Calculated properties

According to TASK on r2SCAN geometries, diamond (space group Fd-3m) doped with 3.12 at.% substitutional tin on carbon sites (5.5×10²¹ atoms/cm³) (periodic array of neutral dopants, at the undoped r2SCAN lattice, no spin-orbit coupling) (remark: not checked against measurements) has a number of delocalized host-band carriers per dopant atom of 0.00. According to LAK on r2SCAN geometries, heavily Mn-doped In2O3 (Ia-3) with 3.12% substitution on the In sublattice (9.5×10²⁰ cm⁻³) (periodic array of neutral dopants, site beside 6 O, at the undoped r2SCAN lattice, site symmetry 2, no spin-orbit coupling) (remark: not checked against measurements; another form is close in energy, and other methods may prefer it; one dopant per cell can't show mixed charge states) has a number of delocalized host-band carriers per dopant atom of 0.00. According to DFT-r2SCAN, anatase TiO2 (I41/amd) with Hf on 3.12% of the Ti sites (9.1×10²⁰ cm⁻³) (periodic array of neutral dopants, at the undoped r2SCAN lattice, no spin-orbit coupling) (remark: not checked against measurements) has a number of delocalized host-band carriers per dopant atom of 0.00. At the TASK on r2SCAN geometries level, bulk GaN (P63mc) in which arsenic occupies 6.25% of the nitrogen positions (impurity density 2.7×10²¹ cm⁻³) (periodic array of neutral dopants, at the undoped r2SCAN lattice, no spin-orbit coupling) (remark: not checked against measurements) shows a number of delocalized host-band carriers per dopant atom of 0.00. According to DFT-r2SCAN, Si3Ge (P-4m2) doped with oxygen to 7.5×10²⁰ cm⁻³ (2.08% of the silicon sites) (ordered alloy, periodic array of neutral dopants, site beside 2 Si and 2 Ge, at the undoped r2SCAN lattice, site symmetry mm2, no spin-orbit coupling) (remark: not checked against measurements; one dopant per cell can't show mixed charge states) has a number of delocalized host-band carriers per dopant atom of 0.00. According to LAK on r2SCAN geometries, Ge-doped AlSb (F-43m, 6.25% of Al sites substituted, 1.1×10²¹ cm⁻³) (periodic array of neutral dopants, at the undoped r2SCAN+rVV10 lattice, no spin-orbit coupling) (remark: not checked against measurements; one dopant per cell can't show mixed charge states) has a number of delocalized host-band carriers per dopant atom of 0.00. According to LAK on r2SCAN geometries, Y-doped InGaZnO4 (R3m, 11.1% of In sites substituted, 1.4×10²¹ cm⁻³) (crystal with Ga and Zn in separate layers, periodic array of neutral dopants, at the undoped r2SCAN lattice, no spin-orbit coupling) (remark: not checked against measurements) has a number of delocalized host-band carriers per dopant atom of 0.00. At the TASK on r2SCAN geometries level, Ga-site-doped GaAs (F-43m) with 3.4×10²⁰ Zr atoms per cm³ (1.56% of that sublattice) (periodic array of neutral dopants, at the undoped r2SCAN lattice, no spin-orbit coupling) (remark: not checked against measurements; one dopant per cell can't show mixed charge states) shows a number of delocalized host-band carriers per dopant atom of 0.00. According to LAK on r2SCAN geometries, crystalline germanium (Fd-3m) with 3.4×10²⁰ cm⁻³ of lead impurities occupying 0.781% of the lattice sites (periodic array of neutral dopants, at the undoped r2SCAN lattice, no spin-orbit coupling, conduction band edge taken at L) (remark: not checked against measurements) has a number of delocalized host-band carriers per dopant atom of 0.00. At the TASK on r2SCAN geometries level, Al-site-doped AlSb (F-43m) with 2.7×10²⁰ Sn atoms per cm³ (1.56% of that sublattice) (periodic array of neutral dopants, at the undoped r2SCAN+rVV10 lattice, no spin-orbit coupling) (remark: not checked against measurements; one dopant per cell can't show mixed charge states) shows a number of delocalized host-band carriers per dopant atom of 0.00. At the LAK on r2SCAN geometries level, Si3Ge (P-4m2) with V on 2.08% of the Si sites (7.5×10²⁰ cm⁻³) (ordered alloy, periodic array of neutral dopants, site beside 2 Si and 2 Ge, at the undoped r2SCAN lattice, site symmetry mm2, no spin-orbit coupling) (remark: not checked against measurements; another form is close in energy, and other methods may prefer it; one dopant per cell can't show mixed charge states) shows a number of delocalized host-band carriers per dopant atom of 0.00. According to HSE06 on r2SCAN geometries, P-site-doped InP (F-43m) with 6.1×10²⁰ As atoms per cm³ (3.12% of that sublattice) (periodic array of neutral dopants, at the undoped r2SCAN+rVV10 lattice, no spin-orbit coupling) (remark: not checked against measurements) has a number of delocalized host-band carriers per dopant atom of 0.00, a calculated undoped host band gap of 1.393 eV and a calculated E_LUMO − E_HOMO of the doped cell over the sampled k-points of 1.376 eV. At the TASK on r2SCAN geometries level, Ge_Mg-doped MgZnO2 (Pmc21) at 6.25% site fraction, 1.3×10²¹ Ge/cm³ (ordered alloy, periodic array of neutral dopants, at the undoped r2SCAN lattice, no spin-orbit coupling) (remark: not checked against measurements; one dopant per cell can't show mixed charge states) shows a number of delocalized host-band carriers per dopant atom of 0.00. According to DFT-r2SCAN, As-site-doped AlAs (F-43m) with 6.8×10²⁰ O atoms per cm³ (3.12% of that sublattice) (periodic array of neutral dopants, at the undoped r2SCAN lattice, site symmetry 3m, no spin-orbit coupling) (remark: not checked against measurements; one dopant per cell can't show mixed charge states) has a number of delocalized host-band carriers per dopant atom of 0.00. According to DFT-r2SCAN, O-doped GaP (F-43m, 6.25% of P sites substituted, 1.5×10²¹ cm⁻³) (periodic array of neutral dopants, at the undoped r2SCAN lattice, no spin-orbit coupling) (remark: not checked against measurements; one dopant per cell can't show mixed charge states) has a number of delocalized host-band carriers per dopant atom of 0.00. According to DFT-r2SCAN, GaN (P63mc) with In on 1.39% of the Ga sites (6.1×10²⁰ cm⁻³) (periodic array of neutral dopants, at the undoped r2SCAN lattice, no spin-orbit coupling) (remark: not checked against measurements) has a number of delocalized host-band carriers per dopant atom of 0.00. According to TASK on r2SCAN geometries, α-Ga2O3 (R-3c) with Al at 6.25% of the Ga positions and a dopant density of 2.6 × 10²¹ /cm³ (periodic array of neutral dopants, at the undoped r2SCAN lattice, no spin-orbit coupling) (remark: not checked against measurements) has a number of delocalized host-band carriers per dopant atom of 0.00. According to LAK on r2SCAN geometries, InAs (F-43m) with Ga on 1.56% of the In sites (2.8×10²⁰ cm⁻³) (periodic array of neutral dopants, at the undoped r2SCAN+rVV10 lattice, no spin-orbit coupling) (remark: not checked against measurements) has a number of delocalized host-band carriers per dopant atom of 0.00. According to LAK on r2SCAN geometries, P-site-doped InP (F-43m) with 6.1×10²⁰ N atoms per cm³ (3.12% of that sublattice) (periodic array of neutral dopants, at the undoped r2SCAN+rVV10 lattice, no spin-orbit coupling) (remark: not checked against measurements) has a number of delocalized host-band carriers per dopant atom of 0.00. According to DFT-r2SCAN, Si3Ge (P-4m2) doped with tin to 1.9×10²⁰ cm⁻³ (0.521% of the silicon sites) (ordered alloy, periodic array of neutral dopants, site beside 2 Si and 2 Ge, at the undoped r2SCAN lattice, site symmetry mm2, no spin-orbit coupling) (remark: not checked against measurements; another form is close in energy, and other methods may prefer it) has a number of delocalized host-band carriers per dopant atom of 0.00.